First-principles data

| Compound | Space group | Functional | Calculated band gap [eV] |
|---|---|---|---|
| Lu7Y8VO16(O2)8 | Cm | HSE06 | 4.20 |
| KCu2NbSe4 | Ama2 | r2SCAN | 1.64 |